DFT-PBEsol gives lanthanum bismuthide (LaBi) (P4/mmm, #123) (at p = 1.5 GPa) a density of states within about 0.2 eV of the Fermi energy of 0.481 states/eV per atom.
TM predicts that α-yttrium dicarbide has a density of states within about 0.2 eV of the Fermi energy of 0.258 states/eV per atom and a Fermi velocity averaged over the Fermi surface of 9.242 10⁵ m/s.
optB88-vdW+SOC predicts that Pd7Sn (Fm-3m) has a density of states within about 0.2 eV of the Fermi energy of 1.177 states/eV per atom.
PBEsol+D3(BJ) gives NiAs-type AuSn (biaxial ε∥ = +2%, (0001) plane) a density of states within about 0.2 eV of the Fermi energy of 0.326 states/eV per atom, a Fermi velocity averaged over the Fermi surface of 11.58 10⁵ m/s, a strain-induced change in total energy of 8.903 meV atom⁻¹ and an average in-plane normal stress (+ tensile, − compressive) of 3.399 GPa.